Simulation summary

Calculations on the reaction Si-O + NH3 → Si-NH2 + H-O of one molecule with one Si-O bond in PSG with a 1:8 P:Si atomic ratio (modeled as Si32P4O74) (in the reactant complex for cleavage of one typical Si–O bond (length 1.62 Å, Si–O–Si angle 131°, Si center bound to 4 O, departing O to 2 Si)) with r2SCAN+rVV10 (remark: the glass is a bond-switching model) yield a Bader charge of the attacked Si of 3.26 e, a Bader charge of the leaving O of -1.62 e, a Bader charge of the molecule's N of -1.21 e and a Bader charge of the transferred H of 0.38 e. Calculations on the reaction Si-O + NH3 → Si-NH2 + H-O of one molecule with one Si-O bond in amorphous SiOCN with 11% H (modelled as Si40O40N18C10H14) (at one 1.65 Å bond picked for a low transition state and for a low product, with the attacked Si bonded to 2 O and 2 N, and the leaving O to 2 Si at an angle of 134° to the bond, before the molecule comes) with r2SCAN+rVV10 (remark: the glass is a bond-switching model) yield a Bader charge of the attacked Si of 3.18 e and a Bader charge of the leaving O of -1.63 e. Calculations on the reaction Si-O + H2O → Si-OH + H-O of one molecule with one Si-O bond in amorphous SiO2 of low density (at one 1.63 Å bond picked for a low transition state, with the attacked Si bonded to 4 O, and the leaving O to 2 Si at an angle of 125° to the bond, with the molecule beside it, before it reacts) with r2SCAN+rVV10 (remark: the glass is a bond-switching model) yield a Bader charge of the attacked Si of 3.26 e, a Bader charge of the leaving O of -1.63 e, a Bader charge of the molecule's O of -1.28 e and a Bader charge of the transferred H of 0.64 e. With r2SCAN+rVV10, we obtain for the reaction Si-O + H2S → Si-SH + H-O of one molecule with one Si-O bond in OSG network (SiCOH) of composition Si27C18O45H54 with 1.5 silicon atoms per CH3 group (unreacted host alone, at one 1.63 Å bond selected for a low saddle-point energy, between the attacked Si (bonded to 4 O) and the leaving O (bonded to 2 Si, bond angle 126°)) (remark: the glass is a bond-switching model) a Bader charge of the attacked Si of 3.26 e and a Bader charge of the leaving O of -1.64 e. With r2SCAN+rVV10, we obtain for the reaction Si-N + H2S → Si-SH + H-N of one molecule with one Si-N bond in amorphous Si44N62H26 (a model of SiN:H at 20 at.% H concentration) (at one 1.79 Å bond picked for a low transition state, with the attacked Si bonded to 1 H and 3 N, and the leaving N to 1 H and 2 Si at angles of 119° and 126° to the bond, at the transition state) (remark: the glass is a bond-switching model) a Bader charge of the attacked Si of 2.98 e, a Bader charge of the leaving N of -1.81 e, a Bader charge of the molecule's S of -0.44 e and a Bader charge of the transferred H of 0.35 e. Calculations on the reaction Si-H + H2S → Si-SH + H2 of one molecule with one Si-H bond in hydrogenated a-SiCN containing 39 atom % H (Si36N22C28H54 supercell) (at one 1.5 Å bond picked for a low product, with the attacked Si bonded to 1 H, 1 N and 2 C, and the leaving H to 1 Si, before the molecule comes) with r2SCAN+rVV10 (remark: the glass is a bond-switching model) yield a Bader charge of the attacked Si of 2.83 e and a Bader charge of the leaving H of -0.68 e. Calculations on the reaction Si-C + H2 → Si-H + H-C of one molecule with one Si-C bond in organosilicate glass (SiCOH) with CH2 as a quarter of its bridges (modelled as Si32C16O48H32) (at one 1.87 Å bond picked as typical, with the attacked Si bonded to 1 O and 3 C, and the leaving C to 2 H and 2 Si at angles of 109°, 110° and 116° to the bond, at the transition state) with r2SCAN+rVV10 (remark: the glass is a bond-switching model; other bonds change too) yield a Bader charge of the attacked Si of 2.89 e, a Bader charge of the leaving C of -1.15 e, a Bader charge of the molecule's attacking H of -0.58 e and a Bader charge of the transferred H of 0.09 e. Calculations on the reaction Si-O + NH3 → Si-NH2 + H-O of one molecule with one Si-O bond in amorphous Si2N2O (at one 1.64 Å bond picked as typical, with the attacked Si bonded to 1 O and 3 N, and the leaving O to 2 Si at an angle of 114° to the bond, before the molecule comes) with r2SCAN+rVV10 (remark: a learned potential made the glass) yield a Bader charge of the attacked Si of 3.15 e and a Bader charge of the leaving O of -1.63 e. Calculations on the reaction Si-F + HF → Si-F + HF of one molecule with one Si-F bond in fluorosilicate glass (SiOF) with 7% F (modelled as Si36F8O68) (at one 1.58 Å bond picked for a low transition state, with the attacked Si bonded to F at 1.58, O at 1.60, O at 1.61 and O at 1.61 Å, and the leaving F to Si at 1.58 Å, the 2nd of 2 such, at the transition state) with r2SCAN+rVV10 (remark: the glass is a bond-switching model) yield a Bader charge of the attacked Si of 3.27 e, a Bader charge of the leaving F of -0.80 e, a Bader charge of the molecule's F of -0.80 e and a Bader charge of the transferred H of 0.73 e. With r2SCAN+rVV10, we obtain for the reaction Si-O + NH3 → Si-NH2 + H-O of one molecule with one Si-O bond in Si36O75H6 model of amorphous SiO2 with a 1:6 OH-to-Si ratio (at a representative 1.62 Å Si–O bond, attacked Si coordinated by 4 O, leaving O by 2 Si, Si–O–Si angle 137°, before adsorption of the molecule) (remark: the glass is a bond-switching model) a Bader charge of the attacked Si of 3.27 e and a Bader charge of the leaving O of -1.63 e. With r2SCAN+rVV10, we obtain for the reaction Si-Si + NH3 → Si-NH2 + H-Si of one molecule with one Si-Si bond in amorphous hydrogenated silicon with 10 at.% hydrogen content (simulated as H12Si108) (at one 2.36 Å bond picked as typical, with the attacked Si bonded to 4 Si, and the leaving Si to 4 Si at angles of 88°, 102° and 111° to the bond, with the molecule beside it, before it reacts) (remark: a learned potential made the glass; other bonds change too) a Bader charge of the attacked Si of -0.14 e, a Bader charge of the leaving Si of 0.04 e, a Bader charge of the molecule's N of -1.42 e and a Bader charge of the transferred H of 0.42 e. Calculations on the reaction Si-O + H2 → Si-H + H-O of one molecule with one Si-O bond in amorphous HfSiO4 (at one 1.65 Å bond picked as typical, with the attacked Si bonded to 4 O, and the leaving O to 1 Si and 2 Hf at angles of 95° and 127° to the bond, at the transition state) with r2SCAN+rVV10 (remark: a learned potential made the glass; other bonds change too; a higher saddle may lie on the way) yield a Bader charge of the attacked Si of 3.18 e, a Bader charge of the leaving O of -1.30 e, a Bader charge of the molecule's attacking H of -0.38 e and a Bader charge of the transferred H of 0.28 e. Calculations on the reaction Si-C + HF → Si-F + H-C of one molecule with one Si-C bond in Si40C44H60 model of a-SiC:H at 42 at% H (at one 1.95 Å bond picked as typical, with the attacked Si bonded to 1 H and 3 C, and the leaving C to 4 Si at angles of 108°, 109° and 110° to the bond, with the molecule beside it, before it reacts) with r2SCAN+rVV10 (remark: the glass is a bond-switching model) yield a Bader charge of the attacked Si of 2.72 e, a Bader charge of the leaving C of -2.62 e, a Bader charge of the molecule's F of -0.77 e and a Bader charge of the transferred H of 0.69 e. With r2SCAN+rVV10, we obtain for the reaction Si-CH3 + NH3 → Si-NH2 + CH4 of one molecule with one Si-CH3 bond in Si22C22O33H66 model of organosilicate glass (SiCOH) with a methyl-to-silicon ratio of 1 (at one 1.84 Å bond picked for a low product, with the attacked Si bonded to 3 O and 1 C, and the leaving C to 3 H and 1 Si at angles of 110°, 112° and 112° to the bond, at the transition state) (remark: the glass is a bond-switching model) a Bader charge of the attacked Si of 3.19 e, a Bader charge of the leaving C of -0.54 e, a Bader charge of the molecule's N of -1.54 e and a Bader charge of the transferred H of 0.45 e. With r2SCAN+rVV10, we obtain for the reaction Si-O + HF → Si-F + H-O of one molecule with one Si-O bond in amorphous Hf2Si2O5N2 (at one 1.68 Å bond picked as typical, with the attacked Si bonded to 2 O and 2 N, and the leaving O to 1 Si and 2 Hf at angles of 92° and 127° to the bond, at the transition state) (remark: a learned potential made the glass; other bonds change too; the highest of 2 saddles; the attacked bond doesn't fully break; a higher saddle may lie on the way) a Bader charge of the attacked Si of 3.14 e, a Bader charge of the leaving O of -1.47 e, a Bader charge of the molecule's F of -0.80 e and a Bader charge of the transferred H of 0.67 e. Calculations on the reaction Si-N + H2 → Si-H + H-N of one molecule with one Si-N bond in a-Si3N4 (for one 1.75 Å Si–N linkage taken as typical, its target Si having 4 bonds to N and its leaving N bridging 3 Si at 113° and 123° to the linkage, with the molecule at the site before reaction) with r2SCAN+rVV10 (remark: a learned potential made the glass) yield a Bader charge of the attacked Si of 3.08 e, a Bader charge of the leaving N of -2.32 e, a Bader charge of the molecule's attacking H of -0.03 e and a Bader charge of the transferred H of -0.01 e. With r2SCAN+rVV10, we obtain for the reaction Si-Si + HF → Si-F + H-Si of one molecule with one Si-Si bond in a-SiOₓ (x = 1.5, Si44O66 model) (at one 2.37 Å bond picked for a low product, with the attacked Si bonded to 3 O and 1 Si, and the leaving Si to 2 O and 2 Si at angles of 99°, 109° and 117° to the bond, before the molecule comes) (remark: the glass is a bond-switching model) a Bader charge of the attacked Si of 2.30 e and a Bader charge of the leaving Si of 1.96 e. With r2SCAN+rVV10, we obtain for the reaction Si-O + H2O → Si-OH + H-O of one molecule with one Si-O bond in a-La2Si2O7 (at one 1.62 Å bond picked for a low product, with the attacked Si bonded to 4 O, and the leaving O to 1 Si and 2 La at angles of 100° and 145° to the bond, before the molecule comes) (remark: a learned potential made the glass) a Bader charge of the attacked Si of 3.23 e and a Bader charge of the leaving O of -1.54 e. With r2SCAN+rVV10, we obtain for the reaction Si-H + HF → Si-F + H2 of one molecule with one Si-H bond in silicon-rich hydrogenated amorphous silicon nitride (SiN:H) with 13% H (modelled as Si52N56H16) (at one 1.49 Å bond picked for a low product, with the attacked Si bonded to 1 H and 3 N, and the leaving H to 1 Si, before the molecule comes) (remark: the glass is a bond-switching model) a Bader charge of the attacked Si of 2.99 e and a Bader charge of the leaving H of -0.68 e. Calculations on the reaction Si-Si + H2O → Si-OH + H-Si of one molecule with one Si-Si bond in amorphous SiOₓ with x = 1.75 (modelled as Si40O70) (at one 2.29 Å bond picked for a low transition state and as typical, with the attacked Si bonded to 3 O and 1 Si, and the leaving Si to 3 O and 1 Si at angles of 100°, 109° and 120° to the bond, before the molecule comes) with r2SCAN+rVV10 (remark: the glass is a bond-switching model) yield a Bader charge of the attacked Si of 2.51 e and a Bader charge of the leaving Si of 2.43 e. With r2SCAN+rVV10, we obtain for the reaction Si-O + HF → Si-F + H-O of one molecule with one Si-O bond in carbon-doped oxide (SiCOH) with one CH3 for every three Si (amorphous Si30C10O55H30 model) (reactant state with the molecule at the site, one scissile bond of 1.63 Å picked for a low-energy TS, attacked Si centre bearing 4 O, departing O bearing 2 Si at 127° to the scissile bond) (remark: the glass is a bond-switching model) a Bader charge of the attacked Si of 3.26 e, a Bader charge of the leaving O of -1.64 e, a Bader charge of the molecule's F of -0.79 e and a Bader charge of the transferred H of 0.75 e. Calculations on the reaction Si-C + HF → Si-F + H-C of one molecule with one Si-C bond in hydrogen-free a-SiOC containing 9 at.% carbon (Si42C10O64 cell) (at one 1.98 Å bond picked for a low product, with the attacked Si bonded to 3 O and 1 C, and the leaving C to 4 Si at angles of 108°, 108° and 120° to the bond, before the molecule comes) with r2SCAN+rVV10 (remark: the glass is a bond-switching model) yield a Bader charge of the attacked Si of 3.09 e and a Bader charge of the leaving C of -2.77 e.